First-principles data

RPBE//rev-vdW-DF2 run on the reaction CH3NCCH2* → CH3NCCH* + H* on Al-terminated RuAl(100) (remark: not checked against measurements) finished: reaction energy (each species adsorbed separately) = 0.72 eV
ωB97M-V//r2SCAN+rVV10 run on otherwise hydrogen-terminated Si(001) 2x1 surface, reaction SnH3* → SnH* + H2(g) (elimination from an adsorbed fragment; the group's H leaves with one of its own H atoms) at the two atoms of one dimer (Ge-SnH3 and Ge-H), surface cell area 2.36 nm² (remark: not checked against measurements; the surface rearranged as it relaxed) finished: reaction energy (to the separated products) = 0.78 eV, reaction energy (to the adsorbed products, before desorption) = 0.61 eV, desorption energy of the gaseous product = 0.17 eV
optB88-vdW//rev-vdW-DF2 run on CH3OH* -> CH2OH* + H* on γ-TiAl(110) with Al termination (remark: not checked against measurements) finished: reaction energy (each species adsorbed separately) = 0.03 eV
rev-vdW-DF2 run on reaction tmm* + O* → CH2C(CH)CH2* + OH* on Ru(10-15), tmm: trimethylenemethane (remark: not checked against measurements) finished: reaction energy (each species adsorbed separately) = 0.08 eV
rev-vdW-DF2//r2SCAN+rVV10 run on bare W(110), reaction [O]* + MoCl5 → Cl* + [O]MoCl4* at a full inhibitor layer of CF3COOH (bound by CF3COOH → C2OF3* + O* + ½ H2; 3.4 per nm²), 1.48 nm² cell (remark: not checked against measurements; other bonds change too) finished: reaction energy (from the separated reactants to the adsorbed products) = -1.54 eV, reaction energy (from the separated reactants to the separated products) = -0.19 eV
optB88-vdW//rev-vdW-DF2 run on the reaction HCOOH* → COOH* + H* on Ir(211) (remark: not checked against measurements) finished: reaction energy (each species adsorbed separately) = -0.94 eV
optB88-vdW//rev-vdW-DF2 run on Si2H6* + Cl* -> SiH3SiH2* + HCl* step on the Ru/Si-terminated CsCl-type RuSi(110) slab (remark: not checked against measurements; an adsorbate has partly split; a bond is so stretched that an adsorbate may be little more than its pieces) finished: reaction energy (each species adsorbed separately) = 0.82 eV
optB88-vdW//rev-vdW-DF2 run on CHOH* dissociation to COH* + H* at the (111) surface of rhodium (remark: not checked against measurements) finished: reaction energy (each species adsorbed separately) = -0.78 eV
HSE06-D3(BJ)//r2SCAN+rVV10 run on a-Si3N4 (F: 4.3 nm⁻², NH: 4.3 nm⁻²), reaction RuO4 → RuO4* (with its Ru=O added across a bond of the surface's Si, which opens), 1.16 nm² surface unit cell (remark: not checked against measurements; its edge-sharing tetrahedra may be unusually reactive; one patch of a glass that a learned potential made; the slab has a lower form) finished: reaction energy (from the separated reactants to the adsorbed products, with the surface annealed) = -0.18 eV
PBE0-D3(BJ) on r2SCAN+rVV10 geometries run on vitreous Hf2Si2O5N2, reaction Hf-O + HF → Hf-F + H-O of one molecule with one Hf-O bond, lowest located in a site search for this bond type (remark: the same calculation in r2SCAN+rVV10 missed its lab check on reaction energies; a learned potential made the glass; the search is unsure in glasses with a metal; the attacked bond doesn't fully break) finished: reaction energy (from the free gas and the empty glass, negative if favourable) = -2.46 eV
rev-vdW-DF2//r2SCAN+rVV10 run on Mo(110) with its terrace covered by 3.6 Br per nm², etch step *MoBr + *Br → MoBr2(g) (the Mo is an adatom, and takes Br from the terrace), surface unit cell of 1.12 nm² (remark: not checked against measurements) finished: reaction energy (to the adsorbed products, before desorption) = -0.05 eV
r2SCAN+rVV10 run on vitreous Si2N2O, reaction Si-N + NH3 → Si-NH2 + H-N of one molecule with one Si-N bond, single typical site: bond length 1.75 Å, Si under attack with 4 N neighbors, departing N with 3 Si neighbors and angles to the bond of 90° and 151° (remark: this method missed its lab check on reaction energies; a learned potential made the glass) finished: reaction energy (from the free gas and the empty glass, negative if favourable) = 2.08 eV